[r²SCAN+U] Ag₃CrO₄ (space group Amm2): total magnetic moment per atom = 0.12 μ_B/atom
[PBE] Nb₂Ni₆B₇ (space group P3̄): enthalpy of formation = -0.39 eV per atom
[r²SCAN+rVV10] TlAuI₂ (space group I4/mcm): ρ_calc = 7.50 g/cm3, cohesive energy of the solid = 2.62 eV per atom
[HSE06] CaTe₂ (space group Pa3̄): theoretical direct gap E_g^dir = 2.64 eV
[r²SCAN+rVV10] V2O5 (space group Fdd2): ρ_calc = 2.70 g/cm3, cohesive energy of the solid = 5.87 eV per atom; vs lab value: V2O5 (Pmmn): cohesive energy 5.6292 eV per atom (0 K); V2O5 (rhombic, Pmmn): density 3.357 g/cm³ (291 K)
[r²SCAN+rVV10] Na₂LiBe₃As₃ (space group P6̄m2): ρ_calc = 3.17 g/cm3, decomposition energy (negative if stable) = 33 meV/atom, cohesive energy of the solid = 3.26 eV per atom
[r2SCAN] Cs₂RbCoF₆ (space group Fm3̄m): average volume per atom = 18.5 Å³/atom
[r2SCAN] YbZrOs₄ (space group P3̄m1): shear modulus of elasticity = 64 GPa, Young's modulus E = 178 GPa
[r²SCAN+rVV10] Nb₂V₂O₇F₅ (space group P1): ρ_calc = 3.83 g/cm3, decomposition energy (negative if stable) = 44 meV/atom, cohesive energy of the solid = 5.93 eV per atom
[r2SCAN] DyRh₄Pb (space group P6₃mc): ρ_calc = 12.47 g/cm3, electronic DOS g(E_F) = 0.874 per eV per atom
[r²SCAN+rVV10] BaZnSiS₄ (space group I222): ρ_calc = 3.44 g/cm3, decomposition energy (negative if stable) = 17 meV/atom, cohesive energy of the solid = 4.40 eV per atom
[r2SCAN] Ra₂PdTeO₆ (space group C2/m): average volume per atom = 15.6 Å³/atom
[r²SCAN+rVV10 with independent particles and HSE06's gap] CaIn2S4 (space group P-3m1), gap: HSE06, wavelength: 589, thickness: 500: variation of the optical absorption onset with polarisation = 0.25 eV, absorption coefficient at 589 nm = 0.65 per μm, maximum theoretical power conversion efficiency (PCE) of a solar absorber layer 500 nm thick = 17.7 %, high-frequency dielectric constant ε_∞ in the independent-particle approximation = 5.23
[r2SCAN] TiRu₂Os₃Al₄ (space group P4/mmm): total magnetic moment per atom = 0.00 μ_B/atom
[PBE] NaAuO₂ (sodium aurate) (space group C2/m): average volume per atom = 14.2 Å³/atom
[PBEsol] BaLaCu₂O₅ (space group P4/mmm): ρ_calc = 6.95 g/cm3, electronic DOS g(E_F) = 0.50 per eV per atom